With SG4, we obtain for NiAs-type PtSn (space group P6_3/mmc) (+1.5% biaxial strain in the (0001) plane, other dimensions held) a density of states within about 0.2 eV of the Fermi level of 0.375 states/eV per atom, a mean Fermi velocity of 9.709 10⁵ m/s, an energy relative to the unstrained cell of 9.172 meV/atom and a mean in-plane stress, positive in tension of 4.587 GPa. With DFT (PBEsol), we obtain for Ta3Nb2 (space group R-3m) (on the lattice of Ta3Mo2) a density of states within about 0.2 eV of the Fermi level of 1.243 states/eV per atom. With HSEsol, we obtain for LaPtCu2 (space group R3m) a density of states within about 0.2 eV of the Fermi level of 0.334 states/eV per atom and a mean Fermi velocity of 5.756 10⁵ m/s. Calculations on the Ta-Ti-Zn compound TaTiZn4 (space group Pmmm) with HSE06 hybrid DFT yield a density of states within about 0.2 eV of the Fermi level of 0.345 states/eV per atom.